Computed values

According to r2SCAN, Sc3RhPt2 (Cmmm) has an interband contribution to ε_2 at 3 eV of 4.8 and an interband contribution to ε_2 at 5 eV of 15.